DFT results

- Sc$_{8}$Ta(001) surface (I4/mmm), slab thickness = 9.0 Å: DFT (r2SCAN) DOS within ~0.2 eV of E$_{F}$ 1.474 states/eV per atom
- SnSSe (C2/m), sheet, 2 layers: rVV10 valence band maximum below the vacuum level 6.3 eV
- Rb$_{2}$CuAuBr$_{6}$ (I4/mmm): DFT (r2SCAN) average volume per atom 32 Å^3/atom
- SrPdSi$_{3}$(100) surface (I4mm), slab thickness = 10.7 Å: DFT (LDA) (remark: doubtful) DOS within ~0.2 eV of E$_{F}$ 0.370 states/eV per atom